Computed values

Compound  Symmetry  System  Method  Result
Mg2CdHgTe4  P3m1  -  PBEsol  average volume per atom 33.9 Å^3/atom
ScAg3As2O8  C2/m  under an applied pressure of 8 GPa  HSE06  a 8.913 angstrom; cell parameter along the b axis 5.610 angstrom; unit cell dimension c 7.062 angstrom; D_calc 6.089 g/cm³; average nearest-neighbor distance ⟨dNN⟩ 1.813 angstrom; minimum distance from Sc to its nearest neighbors 2.072 angstrom